When interstitial As (Asᵢ) diffusion in 4H-silicon carbide (+1 charge state, unpaired electrons: 2) is calculated with r²SCAN (remark: If the spin changes on the way, to 0 unpaired electrons, the barrier in HSE06 could be as low as 3.06 eV), the Em in the (0 0 1) plane is 3.22 eV.